Simulation summary

We ran PBE+D3(BJ) on a sheet of Sn2GeSi3P6 (remark: doubtful: it includes the strain energy of another functional's geometry) and found that its ΔE$_{mix}$ vs. isostructural 2D GeSiP$_{2}$ and 2D SnSiP$_{2}$ is 6.313 meV/atom.